Computed values

[r²SCAN+rVV10] (110)-oriented RhCr surface in P4/mmm, tetragonal, 7.4 Å film: magnetic moment = 1.7 μ_B/atom
[DFT (r2SCAN)] Pd2B in Pnnm, orthorhombic, gallium at the boron position (GaB), 1 in 8: energy of substitution = 0.5 eV